Simulation summary

## Ni3CrSe4 [P-43m]
DFT-r2SCAN results
net magnetic moment μ: 0.00 μB/atom

## C14 Laves phase ThMn2 [P63/mmc]
DFT-r2SCAN results
net magnetic moment μ: 0.05 μB/atom

## orthorhombic Yb₄Cu₂Sn₅ [Pmmn]
DFT-r2SCAN results
net magnetic moment μ: 0.00 μB/atom

## orthorhombic YbFe₆Ga₆ [Immm]
DFT-r2SCAN results
net magnetic moment μ: 0.95 μB/atom

## monoclinic NaV₅Te₈ [Cm]
r²SCAN+rVV10 results
net magnetic moment μ: 0.00 μB/atom

## Rb2NpO2F4 [C2/m]
DFT-r2SCAN results
net magnetic moment μ: 0.11 μB/atom

## orthorhombic RbCeAuTe₃ [Cmcm]
r²SCAN+rVV10 results
net magnetic moment μ: 0.00 μB/atom

## monoclinic FrMnTe₂ [C2/c]
r²SCAN+rVV10 results
net magnetic moment μ: 1.00 μB/atom

## monoclinic RhPd₂Pt₈ [C2/m]
DFT-r2SCAN results
net magnetic moment μ: 0.42 μB/atom

## orthorhombic BaSrNi₂ [Amm2]
DFT-r2SCAN results
net magnetic moment μ: 0.00 μB/atom

## rhombohedral PbFeO₃ [R3̄]
r²SCAN+U results
net magnetic moment μ: 0.82 μB/atom

## Na6FeBr2Cl6 [Fm-3m]
r²SCAN+U+rVV10 results
net magnetic moment μ: 0.00 μB/atom